Simulation summary

PET-OMat-S (machine-learned potential) predicts that In substituting for Mg in MgGa2Se2Te2 (C2) (1 in 5) has a ΔE$_{sub}$ of 1.43 eV.